Calculated properties

With r2SCAN molecular dynamics, we obtain for a struck N lattice atom in Si2N2O (sinoite structure, axes c < b < a, bonded to 3 Si, 200-atom cell at 0 K, kicked about 3° off [-100], 76° from pointing at a bonded neighbour, on a line that passes 0.2 Å from the N atom 3.9 Å ahead) a greatest kinetic energy of any other atom (after a recoil of 11.9 eV) of 1.0 eV, a greatest kinetic energy of any other atom (after a recoil of 14.3 eV) of 1.6 eV, a greatest kinetic energy of any other atom (after a recoil of 17.2 eV) of 1.4 eV, a greatest kinetic energy of any other atom (after a recoil of 18.8 eV) of 1.5 eV and a greatest kinetic energy of any other atom (after a recoil of 20.6 eV) of 1.9 eV.